When Ba$_3$BiAs (P2$_1$/c, #14) is calculated with r2SCAN+rVV10, the Ba 5p PDOS per atom integrated over occupied states is 6.0, the barycentre of the filled part of the Ba 5p band referenced to the valence band edge E$_v$ is -13.53 eV, the Bi 6s PDOS per atom integrated over occupied states is 1.8, the barycentre of the filled part of the Bi 6s band referenced to the valence band edge E$_v$ is -9.53 eV, the Bi 6p PDOS per atom integrated over occupied states is 4.9 and the barycentre of the filled part of the Bi 6p band referenced to the valence band edge E$_v$ is -1.03 eV. When Ba$_2$CoInO$_5$ (P2$_1$, #4) is calculated with r2SCAN+U, the Ba 5p PDOS per atom integrated over occupied states is 5.9, the barycentre of the filled part of the Ba 5p band referenced to the valence band edge E$_v$ is -10.45 eV, the Co 3d PDOS per atom integrated over occupied states is 6.9, the barycentre of the filled part of the Co 3d band referenced to the valence band edge E$_v$ is -4.18 eV, the In 5s PDOS per atom integrated over occupied states is 0.7 and the barycentre of the filled part of the In 5s band referenced to the valence band edge E$_v$ is -4.30 eV. When Sr$_2$IrO$_3$ (Immm, #71) is calculated with DFT (r2SCAN), the Ir 5d PDOS per atom integrated over occupied states is 7.4, the centre of gravity of the occupied Ir 5d states with respect to the Fermi energy is -2.81 eV, the O 2p PDOS per atom integrated over occupied states is 5.2 and the centre of gravity of the occupied O 2p states with respect to the Fermi energy is -4.50 eV. We ran DFT (r2SCAN) on Ni$_2$AgAl$_3$ (P4/mmm, #123) and found that its Ni 3d PDOS per atom integrated over occupied states is 9.0, its centre of gravity of the occupied Ni 3d states with respect to the Fermi energy is -2.47 eV, its Ag 4d PDOS per atom integrated over occupied states is 9.7, its centre of gravity of the occupied Ag 4d states with respect to the Fermi energy is -6.05 eV, its Al 3p PDOS per atom integrated over occupied states is 2.4 and its centre of gravity of the occupied Al 3p states with respect to the Fermi energy is -4.52 eV. We ran DFT (r2SCAN) on Li$_3$InU$_3$Se$_8$ (R-3m, #166) and found that its In 5s PDOS per atom integrated over occupied states is 1.0, its centre of gravity of the occupied In 5s states with respect to the Fermi energy is -6.63 eV, its In 5p PDOS per atom integrated over occupied states is 1.6, its U 6d PDOS per atom integrated over occupied states is 2.1, its U 5f PDOS per atom integrated over occupied states is 3.0 and its centre of gravity of the occupied U 5f states with respect to the Fermi energy is -0.81 eV. When TaSi (Immm, #71) is calculated with DFT (r2SCAN), the Ta 5d PDOS per atom integrated over occupied states is 4.2, the centre of gravity of the occupied Ta 5d states with respect to the Fermi energy is -2.36 eV, the Si 3p PDOS per atom integrated over occupied states is 2.8 and the centre of gravity of the occupied Si 3p states with respect to the Fermi energy is -3.73 eV. We ran DFT (r2SCAN) on Mg$_5$Rh$_6$Ge (Immm, #71) and found that its Rh 4d PDOS per atom integrated over occupied states is 8.8, its centre of gravity of the occupied Rh 4d states with respect to the Fermi energy is -2.00 eV, its Ge 4s PDOS per atom integrated over occupied states is 1.4, its centre of gravity of the occupied Ge 4s states with respect to the Fermi energy is -9.37 eV, its Ge 4p PDOS per atom integrated over occupied states is 2.9 and its centre of gravity of the occupied Ge 4p states with respect to the Fermi energy is -4.04 eV. We ran DFT (r2SCAN) on TiV$_{14}$Mo (Cmmm, #65) and found that its Ti 3d PDOS per atom integrated over occupied states is 3.0, its centre of gravity of the occupied Ti 3d states with respect to the Fermi energy is -1.55 eV, its V 3d PDOS per atom integrated over occupied states is 4.0, its centre of gravity of the occupied V 3d states with respect to the Fermi energy is -1.49 eV, its Mo 4d PDOS per atom integrated over occupied states is 5.5 and its centre of gravity of the occupied Mo 4d states with respect to the Fermi energy is -2.21 eV. When GeSi$_2$S$_6$ (C2/c, #15) is calculated with DFT (r2SCAN), the Ge 4s PDOS per atom integrated over occupied states is 1.2, the barycentre of the filled part of the Ge 4s band referenced to the valence band edge E$_v$ is -10.14 eV, the Ge 4p PDOS per atom integrated over occupied states is 2.1, the Si 3p PDOS per atom integrated over occupied states is 2.2, the S 3p PDOS per atom integrated over occupied states is 4.5 and the barycentre of the filled part of the S 3p band referenced to the valence band edge E$_v$ is -2.59 eV. When AgBIF4 (C2/m) is calculated with r2SCAN+rVV10, the F 2p PDOS per atom integrated over occupied states is 5.6 and the barycentre of the filled part of the F 2p band referenced to the valence band edge E$_v$ is -4.74 eV. We ran r2SCAN+rVV10 on FrCmSe$_2$ (R-3m, #166) and found that its number of electrons in occupied 6d states per curium atom is 1.8, its number of electrons in occupied 5f states per curium atom is 7.1, its centre of the filled Cm 5f band with respect to the valence band maximum is -2.44 eV, its Se 4p PDOS per atom integrated over occupied states is 4.8 and its barycentre of the filled part of the Se 4p band referenced to the valence band edge E$_v$ is -1.47 eV. We ran DFT (r2SCAN) on SrMg$_{30}$ZnO$_{32}$ (P4/mmm, #123) and found that its Zn 3d PDOS per atom integrated over occupied states is 9.9, its barycentre of the filled part of the Zn 3d band referenced to the valence band edge E$_v$ is -4.44 eV, its O 2p PDOS per atom integrated over occupied states is 5.5 and its barycentre of the filled part of the O 2p band referenced to the valence band edge E$_v$ is -2.50 eV. We ran DFT (r2SCAN) on AcGeRuO6 (P-31c) and found that its Ac 6d PDOS per atom integrated over occupied states is 0.9, its barycentre of the filled part of the Ac 6d band referenced to the valence band edge E$_v$ is -3.37 eV, its Ac 5f PDOS per atom integrated over occupied states is 0.4, its barycentre of the filled part of the Ac 5f band referenced to the valence band edge E$_v$ is -2.74 eV, its Ge 4s PDOS per atom integrated over occupied states is 0.6 and its barycentre of the filled part of the Ge 4s band referenced to the valence band edge E$_v$ is -7.47 eV. We ran DFT (r2SCAN) on Pd2AgGa6 (C2/m) and found that its Pd 4d PDOS per atom integrated over occupied states is 9.3, its centre of gravity of the occupied Pd 4d states with respect to the Fermi energy is -3.56 eV, its Ag 4d PDOS per atom integrated over occupied states is 9.7, its centre of gravity of the occupied Ag 4d states with respect to the Fermi energy is -5.60 eV, its Ga 4s PDOS per atom integrated over occupied states is 1.1 and its centre of gravity of the occupied Ga 4s states with respect to the Fermi energy is -6.33 eV. We ran r2SCAN+rVV10 on Rb$_3$Ag$_2$PdBr$_9$ (P-3m1, #164) and found that its Rb 4p PDOS per atom integrated over occupied states is 6.0, its centre of gravity of the occupied Rb 4p states with respect to the Fermi energy is -10.03 eV, its Ag 4d PDOS per atom integrated over occupied states is 9.7, its centre of gravity of the occupied Ag 4d states with respect to the Fermi energy is -3.58 eV, its Pd 4d PDOS per atom integrated over occupied states is 8.7 and its centre of gravity of the occupied Pd 4d states with respect to the Fermi energy is -3.10 eV. When LiTaF6 (R-3) is calculated with DFT (r2SCAN), the Ta 5d PDOS per atom integrated over occupied states is 2.0, the barycentre of the filled part of the Ta 5d band referenced to the valence band edge E$_v$ is -2.70 eV, the F 2p PDOS per atom integrated over occupied states is 5.5 and the barycentre of the filled part of the F 2p band referenced to the valence band edge E$_v$ is -1.24 eV. When Sc4MgIr2Ga (R-3m) is calculated with DFT (r2SCAN), the Sc 3d PDOS per atom integrated over occupied states is 1.9, the centre of gravity of the occupied Sc 3d states with respect to the Fermi energy is -2.21 eV, the Ir 5d PDOS per atom integrated over occupied states is 8.1, the centre of gravity of the occupied Ir 5d states with respect to the Fermi energy is -2.86 eV, the Ga 4s PDOS per atom integrated over occupied states is 1.3 and the centre of gravity of the occupied Ga 4s states with respect to the Fermi energy is -6.74 eV. We ran DFT (r2SCAN) on Y$_2$Pd$_3$Ga$_9$ (C2/c, #15) and found that its Y 4d PDOS per atom integrated over occupied states is 2.3, its centre of gravity of the occupied Y 4d states with respect to the Fermi energy is -3.07 eV, its Pd 4d PDOS per atom integrated over occupied states is 9.2, its centre of gravity of the occupied Pd 4d states with respect to the Fermi energy is -4.41 eV, its Ga 4s PDOS per atom integrated over occupied states is 1.1 and its centre of gravity of the occupied Ga 4s states with respect to the Fermi energy is -7.07 eV. We ran DFT (r2SCAN) on Rb$_2$HgO$_2$ (I4/mmm, #139) and found that its Rb 4p PDOS per atom integrated over occupied states is 6.0, its barycentre of the filled part of the Rb 4p band referenced to the valence band edge E$_v$ is -9.94 eV, its Hg 5d PDOS per atom integrated over occupied states is 9.6, its barycentre of the filled part of the Hg 5d band referenced to the valence band edge E$_v$ is -6.41 eV, its O 2p PDOS per atom integrated over occupied states is 5.2 and its barycentre of the filled part of the O 2p band referenced to the valence band edge E$_v$ is -1.20 eV. We ran r2SCAN+rVV10 on RbTbS$_2$ (R-3m, #166) and found that its Rb 4p PDOS per atom integrated over occupied states is 6.0, its barycentre of the filled part of the Rb 4p band referenced to the valence band edge E$_v$ is -10.11 eV, its Tb 5d PDOS per atom integrated over occupied states is 1.8, its S 3p PDOS per atom integrated over occupied states is 4.9 and its barycentre of the filled part of the S 3p band referenced to the valence band edge E$_v$ is -1.40 eV. When Cs$_2$SnIBrCl$_2$ (I4mm, #107) is calculated with r2SCAN+rVV10, the Cs 5p PDOS per atom integrated over occupied states is 6.0, the barycentre of the filled part of the Cs 5p band referenced to the valence band edge E$_v$ is -8.60 eV, the Sn 5s PDOS per atom integrated over occupied states is 1.9, the barycentre of the filled part of the Sn 5s band referenced to the valence band edge E$_v$ is -5.67 eV, the Sn 5p PDOS per atom integrated over occupied states is 1.5 and the I 5p PDOS per atom integrated over occupied states is 5.6. When CaPt$_2$GaGe (P4/nmm, #129) is calculated with DFT (r2SCAN), the Ge 4s PDOS per atom integrated over occupied states is 1.5, the centre of gravity of the occupied Ge 4s states with respect to the Fermi energy is -9.44 eV, the Ge 4p PDOS per atom integrated over occupied states is 3.1 and the centre of gravity of the occupied Ge 4p states with respect to the Fermi energy is -4.10 eV. When InGaTeO6 (P-31c) is calculated with DFT (r2SCAN), the O 2p PDOS per atom integrated over occupied states is 4.9 and the barycentre of the filled part of the O 2p band referenced to the valence band edge E$_v$ is -2.28 eV. When Sc$_2$MgAu$_2$Zn$_2$Al (P-4m2, #115) is calculated with DFT (r2SCAN), the Al 3p PDOS per atom integrated over occupied states is 3.0 and the centre of gravity of the occupied Al 3p states with respect to the Fermi energy is -3.54 eV.